Simulation summary

We ran DFT (PBEsol) on RbZnAuTe2 (Cmme) ((010) biaxial strain, ε = +2.4%) and found that its energy difference ΔE with respect to the unstrained lattice is 3.325 meV/atom and its ⟨σ_∥⟩ (tension positive) is 0.700 GPa.